Relaxed structures from a DFT study of the reaction SiHCl3* → SiHCl2* + Cl* on Si-terminated TaSi2(10-12) precovered with 6.5 I per nm²

They can include metastable forms and reference structures, such as a clean host or a free molecule. Learned potentials proposed many of the starting structures, and made any amorphous part.

A slab (I10Si60Ta27), relaxed in rev-vdW-DF2 with the first 45 atoms held:
97
Lattice="14.3049 0 0 -4.6427 10.6756 0 0 0 25" pbc="T T F"
Si 10.787 1.638 6
Si 6.519 2.264 6.038
Si -0.298 5.197 6
Si 9.74 5.822 6.038
Si 2.923 8.755 6
Si -1.344 9.381 6.038
Si 13.721 0.529 6.488
Si 2.636 4.087 6.488
Si 5.857 7.646 6.488
Ta 8.317 0.564 6.88
Si 4.068 1.101 6.86
Ta 11.538 4.123 6.88
Si 7.289 4.66 6.86
Ta 0.454 7.681 6.88
Si 10.509 8.218 6.86
Ta 0.257 3.004 7.31
Ta 3.478 6.563 7.31
Ta 6.698 10.121 7.31
Ta 1.67 0.107 7.74
Ta 4.891 3.665 7.74
Ta 8.112 7.224 7.74
Si 9.069 3.049 7.759
Si -2.015 6.607 7.759
Si 1.205 10.166 7.759
Si 12.182 1.921 8.132
Si 1.098 5.48 8.132
Si 4.319 9.038 8.132
Si 6.761 2.045 8.581
Si 2.493 2.671 8.62
Si 9.981 5.604 8.581
Si 5.714 6.229 8.62
Si -1.103 9.162 8.581
Si 8.935 9.788 8.62
Si 9.695 0.936 9.069
Si -1.389 4.494 9.069
Si 1.831 8.053 9.069
Si 0.042 1.508 9.442
Si 3.263 5.067 9.442
Si 6.483 8.625 9.442
Ta 4.291 0.971 9.461
Ta 7.512 4.53 9.461
Ta 10.733 8.088 9.461
Ta 10.536 3.411 9.891
Ta -0.548 6.97 9.891
Ta 2.672 10.528 9.891
Ta 11.951 0.548 10.286
Si 5.066 3.468 10.303
Ta 0.849 4.093 10.272
Si 8.261 7.005 10.307
Ta 4.086 7.655 10.328
Si -2.792 10.579 10.308
Si 8.209 2.3 10.701
Si 11.402 5.857 10.691
Si 0.346 9.412 10.677
Si 2.62 2.441 11.136
Si 12.779 3.1 11.157
Si 5.904 6.018 11.248
Si 1.696 6.652 11.192
Si 9.052 9.536 11.192
Si 4.914 10.213 11.161
Si 5.779 1.253 11.671
Si 8.922 4.945 11.68
Si -2.144 8.455 11.665
Ta 6.7 8.527 11.994
Ta 0.279 1.448 12.079
Ta 3.473 5.015 12.121
Si 10.4 1.929 12.24
Si -0.708 5.485 12.185
Si 2.537 9.042 12.176
Ta 9.794 7.36 12.34
Ta 3.349 0.232 12.391
Ta 6.583 3.78 12.35
Ta 0.074 8.033 12.823
Si 12.214 0.355 12.89
Ta 7.984 0.921 12.907
Si 4.218 2.618 12.868
Si 1.039 3.947 12.892
Ta 11.157 4.496 12.902
Si 4.451 7.482 12.993
Si -3.662 9.823 12.966
Si 7.458 6.293 13.262
Si 8.864 3.327 13.634
Si -2.147 6.854 13.629
Si 1.036 10.356 13.608
Si 12.889 2.696 13.729
Si 5.381 10.087 13.726
Si 1.665 6.247 13.904
I 2.027 1.404 14.692
I 4.849 4.241 14.733
I 9.855 8.656 15.049
I 3.393 7.753 15.491
I 8.25 1.841 15.729
I 11.522 5.296 15.68
I 7.613 6.011 15.851
I 1.123 4.998 16.147
I 6.158 9.675 16.145
I 13.025 1.975 16.184
